{"compound": "CaMgPd2Ge2", "space_group": "No. 164", "method": "MS2", "E_form [eV per atom]": -0.67}
{"compound": "PtCuSbS2", "space_group": "No. 36", "method": "hybrid DFT (HSE06)", "remark": "doubtful: it includes the strain energy of another functional's geometry", "E_form [eV per atom]": -0.47}
{"compound": "CuGePAs", "space_group": "No. 160", "method": "DFT (PBEsol)", "E_form [eV per atom]": 0.00}
{"compound": "Zr6GaAl", "space_group": "P-6m2", "method": "DFT (PBEsol)", "E_form [eV per atom]": -0.32}
{"compound": "ordered Rb0.5Na0.5H", "space_group": "No. 38", "method": "DFT (LDA)", "E_form [eV per atom]": -0.21}
{"compound": "BaMgAg2Au", "space_group": "No. 44", "method": "DFT (r2SCAN)", "E_form [eV per atom]": -0.37}
{"compound": "BaMgTe2", "space_group": "No. 63", "method": "DFT (PBEsol)", "E_form [eV per atom]": -1.27}
{"compound": "TaNbRu3", "space_group": "No. 63", "method": "r²SCAN+D3(BJ)-ATM", "E_form [eV per atom]": -0.23}
{"compound": "Mg5Sn3Se8", "space_group": "R-3m", "method": "PET-OMat-S (machine-learned potential)", "E_form [eV per atom]": -0.88}
{"compound": "ordered AgCd0.5Zn1.5GaS4", "space_group": "No. 1", "method": "SevenNet-l3i5 (machine-learned potential)", "E_form [eV per atom]": -0.63}
{"compound": "HfTaPd10", "space_group": "C2/m", "method": "PET-OMat-S (machine-learned potential)", "E_form [eV per atom]": -0.53}
{"compound": "CaPbCdO2Cl2", "space_group": "No. 8", "method": "SCAN+rVV10", "E_form [eV per atom]": -1.93}